[HSE06] orthorhombic LaScAs2Te2 [Pmn21]: mean La–neighbor distance (9 nearest neighbors) = 3.221 Å